Computed values

The (110) surface of Be2MnCo [Fm-3m] (7.4 Å film) was studied in GGA-PBE, where its net magnetization equals 0.84 μB per atom.
Ni3Fe(100) surface [Pmmn] (8.1 Å thick) was studied in GGA-PBE, where its net magnetization equals 1.21 μB per atom.